Computed values

Q: What does DFT (PBEsol) give for FeHfSi in Pnma?
A: The elastic Debye temperature is 436.8 K.

Task: estimate the DFT (PBEsol) result for AlNiIrTi in P4mm.
Answer: elastic Debye temperature 389.0 K

Q: What does DFT (PBEsol) give for hexagonal diamond Si in P63/mmc?
A: The elastic Debye temperature is 618.8 K.
Measurements on Si (Fd-3m) find a Debye temperature of 630 K (approximate value).

Task: estimate the AM05 result for La3Li in Pm-3m.
Answer: elastic Debye temperature 129.7 K

Q: What does DFT (PBEsol) give for Ni3O2 in R-3m?
A: The elastic Debye temperature is 270.6 K.

Task: estimate the DFT (PBEsol) result for technetium in Fm-3m.
Answer: elastic Debye temperature 498.8 K
Experimentally, Tc (A3, P63/mmc) has a Debye temperature of 411 K.

Task: estimate the DFT (PBEsol) result for hcp hafnium in P63/mmc.
Answer: elastic Debye temperature 241.9 K
Experiment gives it a Debye temperature of 252 K (low-temperature value).

Task: estimate the DFT (PBEsol) result for ZnIn2 in Fm-3m.
Answer: elastic Debye temperature 161.6 K

Q: What does DFT (PBEsol) give for MgPbSe2 in R-3m?
A: The elastic Debye temperature is 246.0 K.

Q: What does DFT (PBEsol) give for Al2NiRh in P4/mmm?
A: The elastic Debye temperature is 496.6 K.

Q: What does r2SCAN meta-GGA give for Sn2AuAg in P-3m1?
A: The elastic Debye temperature is 172.4 K.

Q: What does DFT (PBEsol) give for ordered Ga0.5Al0.5Sb in R3m?
A: The elastic Debye temperature is 266.9 K.